We ran HSE06 on NdZnSbO (space group P4/nmm) (remark: 4f levels left out) and found that its theoretical Eg^dir is 0.83 eV.
When orthorhombic PdS₂ is calculated with HSE06, the theoretical Eg^dir is 1.74 eV.
When Cs₂Y₃BO₄N₂ (space group R-3m) is calculated with r2SCAN0, the theoretical Eg^dir is 4.35 eV, the density is 5.22 g/cc and the energy above the lowest-energy combination of other phases is 74 meV atom⁻¹.
We ran HSE06 on CdAl₂F₈ (space group P4₂/n) and found that its theoretical Eg^dir is 7.56 eV.